| Crystal | Space group | Method | Remark | Result |
|---|---|---|---|---|
| cubic TiBa₃O₅ | No. 215 | MACE-MPA-0 (machine-learned potential) | without LO-TO splitting | highest phonon wavenumber at q = 0 (without LO–TO splitting) 709 cm^-1 |
| monoclinic AlInGe₂O₇ | No. 12 | r²SCAN | - | computed bandgap 3.01 eV |